Calculated properties

Dissolved Sb in Nb2N in P-31m (rich limits set by the pure elements or spontaneous vacancies, ignoring other compounds) was studied in RPBE on r2SCAN geometries (remark: the same calculation in r2SCAN missed its lab check; this route is in doubt), where its Nb-rich equilibrium activation enthalpy of diffusion via V_Nb, with its most stable site as the zero of energy equals 5.15 eV and its equilibrium Ea for Nb-vacancy-assisted diffusion from the ground-state site, N-rich equals 3.93 eV.